DFT results

ferroelectric orthorhombic hafnium dioxide, Al$_{Hf}$–H$_{i}$ pair, charge +1, spin 1/2, about C1 symmetry, nucleus: Hf with 7 O at 2.08 to 2.28 Å, 3.46 Å from the atom with the most spin
functional: PBEsol on HSE06 geometries
remark: a lower, rearranged state exists; the electron may be partly the host's own; the isotropic part lacks core polarization
isotropic ¹⁷⁷Hf hyperfine coupling a: -9.93 MHz
axial ¹⁷⁷Hf hyperfine coupling b (A∥ = a + 2b): -0.24 MHz